formula	symmetry	system	theory	WF [eV]
RuNi4Al5	C2/m	(100) surface, 5.9 Å film	DFT (r2SCAN)	4.35
Sc3GeS2	Immm	(001) surface, 22.3 Å thick film	DFT (r2SCAN)	2.62
RuV3	Cmcm	(001) surface, 4.2 Å thick film	WC	4.26
CuCo2Ru	I-4m2	(100) surface, 7.0 Å thick film	hybrid DFT (HSE06)	4.37
NbCoCuIn	F-43m	(110) surface, 10.8 Å film	vdW-DF-cx	4.57
AlWTi2	P4/mmm	(110) surface, 9.1 Å thick film	DFT (PBEsol)	4.62
Zn2AgBa	R3m	(11-20) surface, 4.5 Å thick film	r2SCAN+SOC	2.82
GaPt2Ti2Sb	I-42d	(110) surface, 4.3 Å thick film	TASK	3.83